First-principles data

Formula  Symmetry  System  Functional  Result
Y4Si5Ge3  C2  on the lattice of Y4Sn3Si5  optPBE-vdW  near-Fermi-level density of states (DOS, window half-width ≈ 0.4 eV) 0.449 states/eV per atom
PdAg₂Cu₃Sn₆  P3m1, trigonal  -  GGA-PBEsol  near-Fermi-level density of states (DOS, window half-width ≈ 0.4 eV) 0.357 states/eV per atom
In₃S₄  Fd3̄m, cubic  (001) in-plane biaxial strain of +2%  MS2  near-Fermi-level density of states (DOS, window half-width ≈ 0.4 eV) 0.328 states/eV per atom
CdI2-type vanadium ditelluride  -  spin-paired calculation  rev-vdW-DF2  near-Fermi-level density of states (DOS, window half-width ≈ 0.4 eV) 0.826 states/eV per atom; relative energy vs. FM start 15.84 meV per V atom